Computed values

We ran HSE06 hybrid DFT on CrPt₄ (No. 87) (remark: not the ground state) and found that its average DOS within approximately ±0.2 eV of the Fermi level is 0.577 states/eV per atom, its spin polarization P close to the Fermi level is 30.47 % and its max. atomic spin moment ms is 3.572 μ_B. We ran HSE06 hybrid DFT on wurtzite AlSb (P63mc) and found that its calculated E_gap is 1.62 eV. In experiments on AlSb (phase not stated), the band gap is 1.6 eV (indirect, conduction minimum at X). We ran r2SCAN meta-GGA on ordered Si₀.₅Ge₀.₅ (No. 44) (under an applied pressure of 1 GPa) and found that its a-axis lattice constant is 3.905 angstrom, its lattice constant b is 6.746 angstrom, its cell parameter along the c axis is 6.755 angstrom, its density ρ is 3.759 g/cm³, its average distance from each atom to its closest neighbor is 2.369 angstrom and its shortest Si–neighbor distance in the first coordination shell is 2.361 angstrom. When RhCu₂ (No. 164) is calculated with DFT (PBEsol), the V/N is 12.2 Å^3/atom. We ran DFT (PBEsol) on Li₂LuYSe₄ (No. 10) (lattice parameters set to Li₂LaYSe₄ values) and found that its total (electronic + ionic) dielectric constant is 24.7. When Ag4CaAs2 (R-3m) (on the lattice of Ag4CaSb2) is calculated with DFT (PBEsol) (remark: without LO-TO splitting), the highest Γ-point phonon frequency is 144 1/cm. When Pd₂Au (No. 71) is calculated with HSE06 hybrid DFT, the average DOS within approximately ±0.2 eV of the Fermi level is 0.904 states/eV per atom and the mean Fermi velocity ⟨vF⟩ is 3.722 10⁵ m/s. We ran PET-OMAD-S (machine-learned potential) on RbCsPdC2 (P3m1) (remark: without LO-TO splitting) and found that its highest Γ-point phonon frequency is 1817 1/cm. We ran HSE06 hybrid DFT on HfRhSi₂ (No. 31) and found that its average DOS within approximately ±0.2 eV of the Fermi level is 0.293 states/eV per atom. When ordered Ge₀.₅Si₀.₅O₂ (No. 65) (biaxially strained by -3% in the (001) plane) is calculated with DFT (PBEsol), the calculated E_gap is 3.50 eV. We ran PET-OMAD-S (machine-learned potential) on Ga4SiGe3Te4 (Cm) (remark: doubtful: it includes the strain energy of another functional's geometry) and found that its GaGeTe–GaSiTe mixing energy (R3̄m endmembers as reference) is 0.332 meV per atom. We ran DFT-LDA on HfAu2Zn (Fm-3m) and found that its average DOS within approximately ±0.2 eV of the Fermi level is 0.419 states/eV per atom and its mean Fermi velocity ⟨vF⟩ is 7.223 10⁵ m/s.